Computed values

crystal & symmetry & method & result & observed \\
\hline
γ-MoC & - & r2SCANh & mass per unit volume 8.76 g cm⁻³ & density = 8.774 g/cm³ (WC type, 298 K, theoretical, from lattice constants) \\
YRh₃B₂ (yttrium rhodium boride) & P6/mmm & linear response in r2SCAN & electron-phonon coupling constant λ (r2SCAN) 0.75 & - \\
Cs2YF5 & P4/mmm & r²SCAN & mass per unit volume 3.70 g cm⁻³; formation energy ΔEcp relative to the most competing phases 58 meV/atom; cohesive energy 4.91 eV per atom & - \\
NeHfCl₃ & P6₃/mmc & r2SCAN+rVV10 & magnetic moment per atom 0.00 μB/atom & - \\
InOF & Pmn2₁ & HSE06 & calculated VBM–CBM gap 2.97 eV & - \\
TbVO4 & I41/amd & r²SCAN & high-frequency relative permittivity 3.98; lowest optic-mode frequency ω_opt,min 90 1/cm; top of the phonon spectrum at Γ with the LO–TO correction applied 968 1/cm; spectral width with ε′ < 0 between 770 and 1250 cm⁻¹ 115 1/cm & - \\
Sr2UN3Br & P21/c & HSE06 & calculated VBM–CBM gap 2.41 eV & - \\
CuAlBr₄ (copper aluminum bromide) & P4̄2c & rev-vdW-DF2 & magnetic moment per atom 0.00 μB/atom & - \\